Computed values

HSE06 on r2SCAN geometries predicts that an O atom (bonded to 2 In and 1 Zn; 2.77 Å from the defect) at an O vacancy (charge +2; the missing O was bonded to 2 In and 1 Ga; nearest metals In at 2.5 Å, In at 2.6 Å, Ga at 2.6 Å, Ga at 3.2 Å and Zn at 3.2 Å) in a-InGaZnO4 cooled at a rate of 3 × 10¹² K/s (remark: such values missed their lab check; a learned potential made the glass) has a quadrupole coupling C_Q of ¹⁷O of 5.33 MHz.
r2SCAN gives an O atom (bonded to 3 Ga; 3.38 Å from the defect) at an O vacancy (charge 0; the missing O was bonded to 4 Ga; nearest metals Ga at 1.5 Å, Ga at 1.8 Å, Ga at 2.3 Å, Ga at 2.3 Å and Ga at 3.4 Å) in Ga2O3 (amorphous) (remark: such values missed their lab check; a learned potential made the glass) a quadrupole coupling C_Q of ¹⁷O of 5.62 MHz and a field-gradient asymmetry η of 0.37.